Simulation summary

1. V5Ba5O14 [P-3m1, No. 164]: LDA electronic density of states near the Fermi level (within about 0.4 eV) 0.430 states/eV per atom, spin polarisation in the vicinity of the Fermi level 30.68 %, maximum local spin moment 1.581 Bohr magnetons